Simulation summary

As1 Ga1
functional: DFT-r2SCAN
remark: signs depend on the cell's orientation
piezoelectric stress coefficient (e14): -0.24 C/m²
observed: piezoelectric coefficient e14 0.16 C/m² (zincblende, magnitude)

Li2CoSiO4 (Pna21)
functional: r2SCAN+U and HSE06
remark: signs depend on the cell's orientation
piezoelectric stress coefficient (e15): 0.26 C/m²
piezoelectric stress coefficient (e24): 0.26 C/m²
piezoelectric stress coefficient (e31): 0.39 C/m²
piezoelectric stress coefficient (e32): 0.35 C/m²
piezoelectric stress coefficient (e33): -0.90 C/m²

Bi6 Hf1 O16 P2 (C2)
functional: DFT-r2SCAN
remark: signs depend on the cell's orientation
piezoelectric stress coefficient (e14): 0.19 C/m²
piezoelectric stress coefficient (e16): 0.14 C/m²
piezoelectric stress coefficient (e21): 1.09 C/m²
piezoelectric stress coefficient (e22): 1.93 C/m²
piezoelectric stress coefficient (e23): 0.82 C/m²
piezoelectric stress coefficient (e25): -0.45 C/m²

As1 Cu1 Ga2 S2 (I-4m2)
functional: DFT-r2SCAN
remark: signs depend on the cell's orientation
piezoelectric stress coefficient (e15): 0.00 C/m²
piezoelectric stress coefficient (e31): -0.08 C/m²